r2SCAN+rVV10 gives UHBrCl [R3m, no. 160] a field gradient Vzz (H) of -0.45 ×10²¹ V/m², a field gradient's asymmetry (H) of 0.08, a quadrupole coupling size (H) of 0.031 MHz, a highest NQR line (H) of 0.024 MHz, a field gradient Vzz (Br) of 3.39 ×10²¹ V/m² and a field gradient's asymmetry (Br) of 0.03.

r2SCAN meta-GGA gives Zr2NiP [Amm2, no. 38] a resistivity times mean free path along worst axis of 24.4 ×10⁻¹⁶ Ω m².

r2SCAN+U predicts that Co2PaO6 [P-31m, no. 162] has an electrons per atom (filled shells, Co 3d) of 7.0, a band centre from the valence band top (filled shells, Co 3d) of -2.71 eV, an electrons per atom (filled shells, Pa 6d) of 1.5, a band centre from the valence band top (filled shells, Pa 6d) of -4.00 eV, an electrons per atom (filled shells, Pa 5f) of 1.5 and a band centre from the valence band top (filled shells, Pa 5f) of -2.40 eV.

r2SCAN+rVV10 gives GaAlS2 [C2/c] a hole mass (at 10° from the normal to the ab plane) of 0.42 m_e, a hole mass (at 10° from a) of 0.97 m_e and a hole mass (along b) of 1.4 m_e.

r2SCAN+rVV10 gives Ag2ZnBr2Cl2 [Pmn21, no. 31] a field gradient Vzz (Br) of -15.7 ×10²¹ V/m², a field gradient's asymmetry (Br) of 0.75, a quadrupole coupling size (Br) of 118 MHz and a highest NQR line (Br) of 64.0 MHz.

r2SCAN meta-GGA gives La2Pt6SnSi [Pmmn, no. 59] a states at Fermi level with spin-orbit coupling of 0.55 per eV per atom.

r2SCAN+rVV10 predicts that Na2MgGeBr6 [R3, no. 146] has a distance to the next valence band of 0.63 eV.

r2SCAN meta-GGA predicts that Ir2VGa [P4/mmm] (remark: metallic, and in good metals electrons carry most of the heat) has a bulk over shear modulus of 2.13, a longitudinal sound speed of 5.28 km/s, a transverse sound speed of 2.84 km/s, a mean sound speed of 3.17 km/s, a Debye temperature of 393 K and a minimum lattice thermal conductivity of 1.1 W/(m K).

r2SCAN meta-GGA gives CuMn2GeS4 [I-42m, no. 121] an energy of formation of -0.65 eV per atom.

r2SCAN meta-GGA predicts that Na2RhTeO6 [R3, no. 146] has an energy above hull of 6 meV/atom, a cohesive energy of 4.06 eV/atom, a density of 4.94 g/cm³ and a formation energy with spin-orbit coupling of -1.366 eV/atom.

r2SCAN meta-GGA gives W2Mo [C2/m] a plasma frequency of 7.16 eV, a rms Fermi velocity of 8.45 ×10⁵ m/s, a resistivity times mean free path of 8.60 ×10⁻¹⁶ Ω m², a lowest plasma frequency of 7.00 eV, a highest plasma frequency of 7.31 eV and a resistivity times mean free path along best axis of 8.15 ×10⁻¹⁶ Ω m².

r2SCAN meta-GGA predicts that W2N3 [Cm, no. 8] has an energy of formation of -0.56 eV per atom.